Simulation summary

compound	space group	system	theory	remark	(2+/+) CTL above the VBM [eV]	(2+/+) CTL below the CBM [eV]	(+/0) CTL above the VBM [eV]	(+/0) CTL below the CBM [eV]
monoclinic Y4GeTe4	C2/m, no. 12	missing tellurium atom, Wyckoff site 4i, x = 0.4, y = 0, z = 0.6	HSE06 hybrid DFT	further charges may be stable	0.14	0.03	0.17	0.00